(101)-oriented Y2NiAl4Si2 surface [No. 139], 8.0 Å slab by DFT-PBEsol => surface energy 1.53 J/m2
(001)-oriented scheelite LuNbO4 surface [No. 88], 8.1 Å slab by DFT-r2SCAN => electron affinity 3.60 eV
Zr5Pb3As [No. 193], neutral lead-on-zirconium antisite (Pb_Zr) (7-fold site), periodic cell with 36 atoms by r2SCAN+rVV10 => density of states within about 0.4 eV of the Fermi level 0.495 states/eV per atom
(0001)-oriented HfGe2 surface [No. 180], 21.0 Å slab by DFT-PBEsol => density of states within about 0.2 eV of the Fermi level 0.443 states/eV per atom
ordered ZnS0.5Se0.25Te0.25 [No. 115], arsenic atom occupying a sulfur lattice site (As_S), on 1 of 8 sublattice sites by DFT-r2SCAN => computed widest gap near the Fermi level 1.474 eV, computed gap between filled and empty levels 0.000 eV
InAu2Sb [P4/mmm] by DFT-r2SCAN => lattice constant a 4.011 Å, lattice constant c 5.723 Å, density 11.37 g/cm³, mean distance to the nearest neighbour 2.836 Å, shortest distance between two atoms 2.836 Å
CoCl3 [No. 148] by DFT (LDA) (remark: doubtful) => mean electron mass 3.83 m_e
PbSe2 [No. 140], bismuth atom occupying a selenium lattice site (Bi_Se), on 1 of 16 sublattice sites by DFT-r2SCAN => lattice constant a 6.490 Å, lattice constant c 7.925 Å, mean distance from the doped site to its nearest neighbour 2.684 Å, change in volume per atom 1.954 %
(110)-oriented Bi2SeO6 surface [No. 68], 5.3 Å slab by DFT-HSE06 => computed band gap 4.38 eV
(001)-oriented Ca4Ir surface [No. 141], 8.1 Å slab by vdW-DF (remark: doubtful: it includes the strain energy of another functional's geometry) => surface energy 0.72 J/m2
InGaAlP3 [P1], neutral P-on-In antisite (site 1 of 2), 24-atom cell by DFT-r2SCAN => mean outward shift of the defect site's first shell of neighbours 0.015 Å, largest shift of a host atom 0.828 Å
Sr3Sn2O7 [No. 63], carbon atom occupying an oxygen lattice site (C_O) (site 1 of 4), on 1 of 14 sublattice sites by HISS => computed widest gap near the Fermi level 3.159 eV, computed gap between filled and empty levels 3.159 eV, net spin moment of the cell 2 μB, largest spin moment on one atom 1.270 μB
Ti3IrRhIn3 [P-6] by DFT-r2SCAN => lattice constant a 7.317 Å, lattice constant c 3.040 Å
SnSi3CGe3 [Pm], Bi substituting for Ge (site 3 of 6), 1 in 12 by DFT-HSE06 => density of states within about 0.4 eV of the Fermi level 0.072 states/eV per atom
Y2MnNiO6 [C2/m, #12], neutral Mn-on-Y antisite, 40-atom cell by DFT-r2SCAN => mean outward shift of the defect site's first shell of neighbours -0.064 Å, largest shift of a host atom 0.228 Å
Cd7ZnS2Se6 [Pm], As substituting for S (next to 3 Cd and 1 Zn), 1 in 4 by DFT-r2SCAN => computed gap between filled and empty levels 0.000 eV
SrSbO2Cl [No. 63] by DFT-r2SCAN => energy of formation -2.36 eV/atom
InGa4AlP6 [No. 25], neutral gallium vacancy (V_Ga) (site 2 of 4), 24-atom cell, chemical potentials of the pure elements by r2SCAN+rVV10 => defect formation energy 4.85 eV
ordered ZnTe0.75Se0.25 [No. 107] by r2SCAN+rVV10+SOC => hole mass (harmonic mean over directions) 0.290 m_e, energy of mixing from ZnTe and ZnSe in the P4/nmm structure 5.997 meV/atom
MnP-type PdSi [Pnma], Mg substituting for Pd, 1 in 16 by DFT-PBEsol => density of states within about 0.4 eV of the Fermi level 0.299 states/eV per atom
ordered Sb2S0.5Se0.5Te2, neutral antimony vacancy (V_Sb) (site 2 of 4) in a sheet, periodic cell with 20 atoms by DFT-HSE06 (remark: doubtful) => work function 5.33 eV
(101)-oriented YRhPO surface [No. 129], 10.5 Å slab by N12 => density of states within about 0.2 eV of the Fermi level 0.153 states/eV per atom
MgPSe3, sheet by r2SCAN+D3(BJ) => ionization energy 6.26 eV
LiMgRh2Zn2 [P1] by DFT-r2SCAN => computed band gap 0.00 eV